First-principles data

Formula & Space group & Method & Lattice thermal conductivity along a at 600 K by the Boltzmann equation in r2SCAN [W/(m K)] & Lattice thermal conductivity along b at 600 K by the Boltzmann equation in r2SCAN [W/(m K)] & Lattice thermal conductivity along c at 600 K by the Boltzmann equation in r2SCAN [W/(m K)] & Free path beyond which half of the heat is carried at 600 K by the Boltzmann equation in r2SCAN [nm] & Mean lattice thermal conductivity with one isotope of each element at 600 K by the Boltzmann equation in r2SCAN [W/(m K)] & Share of the heat-carrying phonons' scattering that is by four-phonon collisions at 600 K by the Boltzmann equation in r2SCAN [%] \\
\hline
SrZrO$_3$ (strontium zirconium oxide) & Pnma & r2SCAN & 2.17 & 2.23 & 2.19 & 7.8 & 2.21 & 19.0 \\
B1 strontia & - & r2SCAN & 5.91 & 5.91 & 5.91 & 39.7 & 5.91 & 20.0 \\
MgHfO3 & R3c & r2SCAN & 5.16 & 5.16 & 5.98 & 29.5 & 5.45 & 8.0 \\
magnesium aluminum oxide spinel & - & r2SCAN & 15.44 & 15.44 & 15.44 & 26.7 & 15.52 & 6.2 \\